Computed values

Q: What does PBE0-D3(BJ)//ωB97X-D3(BJ) give for the gas-phase dissociative ionization e⁻ + HfEt(NMe2) → HfEt⁺ (rearranged) + NMe2 + 2 e⁻ (remark: not checked against measurements; the spin-orbit correction may lower a closed shell slightly too much)?
A: The reaction threshold energy from thermochemistry at 0 K is 10.09 eV.

Task: estimate the r2SCAN+rVV10 result for the band of the rock of CH3 bonded to C (mixed with the C-C stretch of CH3 bonded to C; the 3rd highest in wavenumber of 4 such; 6 modes per cell) at the reacting site after the step O-H* + Mo(NtBu)2(NMe2)2 → O-Mo(NtBu)2(NMe2)* + HNMe2 on hydroxylated (101) face of α-cristobalite SiO₂ with 4.9 OH nm⁻² present as single silanols (1.6 nm² cell) (remark: such values missed their lab check in r2SCAN+rVV10; the product may have lower forms).
Answer: intensity-weighted band centre (harmonic) 931 cm⁻¹ and harmonic vibrational frequency upon H-to-D isotopic substitution 738 cm⁻¹

Q: What does rev-vdW-DF2 give for the reaction BO* → B* + O* on Al-terminated γ-TiAl(110) (remark: this method missed its lab check)?
A: The activation energy (Ea) relative to the adsorbed reactant state is 0.93 eV.

Q: What does r²SCAN give for an O atom (bonded to 3 In and 1 Zn; to 2 In and 1 Zn without the defect; 2.77 Å from the defect) at an O vacancy holding one H (charge +1; as H on metal; the missing O was bonded to 2 In and 2 Ga; nearest metals Ga at 2.1 Å, In at 2.2 Å, In at 2.2 Å, Ga at 2.4 Å and In at 3.5 Å) in amorphous In-Ga-Zn-O (In:Ga:Zn = 3:2:1) (remark: such values missed their lab check; a learned potential made the glass)?
A: The ¹⁷O quadrupole coupling C_Q (eQV_zz/h) is 3.19 MHz and the quadrupolar asymmetry is 0.46.

Task: estimate the LDA result for the polar Pca2₁ phase of Hf₀.₅Zr₀.₅O₂ with 6.25 cat.% Ca and compensating vacancies on 3.12% of O sites ((001) film at -2% biaxial strain, one quasi-random Hf15Zr15Ca2O62 cell) (remark: not checked against measurements).
Answer: mean static relative permittivity at constant strain 23.6, κ along the surface normal of the film (static, fixed strain) 28.6, tr(ε∞)/3 5.20, εa at fixed strain (static, long axis) 19.7, static dielectric constant along b at fixed strain 22.3 and clamped static relative permittivity along the polar axis c 28.6

Q: What does r2SCAN+rVV10 give for SiMe3(NHSiMe3) adsorbed on Ge(100)-(2×1), with one H on each dimer atom (coverage 0.78 per nm², intact) (remark: not checked against measurements)?
A: The E_ads (negative for stable adsorption) is -0.50 eV.

Task: estimate the HISS result for an O vacancy with added F near the interface of SiO2 on the polar faces of 4H-SiC (0.9 Å into the amorphous SiO2 from interface 1, the Si face, (0001), of 4H-SiC against SiO2) (remark: one site in one model; the same calculation in HSE06 missed its lab check).
Answer: thermodynamic transition level ε(+1/0) relative to the 4H-SiC valence band maximum 3.19 eV

Task: estimate the r2SCAN+rVV10 result for polar orthorhombic (Pca21) ZrO2 with Ba on 3.12% of the cation sites and compensating vacancies on 1.56% of the O sites ((001) film at -3% biaxial strain, one quasi-random Zr31BaO63 cell, single domain, axis 1 the long one and 3 along the polarization as counted from fluorite) (remark: not checked against measurements; functionals disagree widely).
Answer: stress-form piezoelectric constant (e33) -0.70 C m⁻²